Calculated properties

Sn2Ge6Se5Te3 in Pm by HSE06@PBE → calculated smallest direct gap 0.911 eV